DFT (r2SCAN) run on orthorhombic TiTaN (titanium tantalum nitride) (Pnma), (100) surface, terminated by Ta over Ta finished: vacuum work function = 3.77 eV
hybrid DFT (HSE06) run on InGaZnO4 (P2/m), W on In's site next to a vacancy of Zn, an ordered alloy (remark: W_In(+3) may not be converged) finished: pairing energy (positive if bound) for W_In[3+] + V_Zn[−] ⇌ (W_In-V_Zn)[2+] = 1.64 eV, pairing energy (positive if bound) for W_In[3+] + V_Zn[2−] ⇌ (W_In-V_Zn)[+] = 2.39 eV
DFT (r2SCAN) run on hexagonal Zr₃Cu₄Ge₂ (zirconium copper germanide) (P-62m), neutral zirconium vacancy (VZr), Zr-rich finished: ΔEf without atomic relaxation = 3.39 eV, net moment change = 0.0 Bohr magnetons
r²SCAN with HSE06 band edges run on cubic ordered In₀.₂₅Ga₀.₇₅N (P-43m), nitrogen vacancy (VN), in equilibrium with the phases into which the crystal would decompose finished: defect formation enthalpy with the Fermi energy at midgap = 1.36 eV
DFT (r2SCAN) run on tetragonal YbMn₂Si₂ (ytterbium manganese silicide) (I4/mmm), neutral silicon vacancy (VSi), Si-rich finished: formation enthalpy = 2.18 eV
r²SCAN+rVV10 run on trigonal GeAs₄Te₇ (P-3m1) finished: theoretical min. direct gap = 0.42 eV, theoretical Eg (with SOC) = 0.13 eV
r²SCAN+rVV10 run on monoclinic Al₂Te₅ (aluminum telluride) (C2/m), neutral aluminum vacancy (VAl), Al-rich finished: formation enthalpy = 2.69 eV
DFT (r2SCAN) run on hexagonal intermetallic LaNi₂Rh₃(10-10) slab (P6/mmm), terminated by Ni over 2 Rh finished: vacuum work function = 5.23 eV